Simulation summary

Co at the hcp Ru Σ7(0001) twist boundary, boundary loaded with 0.75 solute atoms per nm² | RPBE (remark: the same calculation in r2SCAN missed its lab check) | segregation energy from its most stable site in bulk Ru (negative if bound) (most stable site): -0.21 eV